Calculations on an N vacancy with added F near the interface of Si3N4 on the polar faces of GaN (3.9 Å into the GaN from interface 1, the Ga face, (0001), of GaN against Si3N4) with HSE06 (remark: one site in one model; not checked against measurements) yield a F binding energy (positive if bound) relative to interstitial F 4.9 Å into GaN, Fermi level at the GaN VBM of 4.81 eV, a binding energy (positive if bound) relative to interstitial F 4.9 Å into the GaN, Fermi level at mid-gap of GaN of 4.74 eV and a binding energy (bound if positive) versus interstitial F at a depth of 4.9 Å in GaN, Fermi energy at the CBM of GaN of 2.40 eV.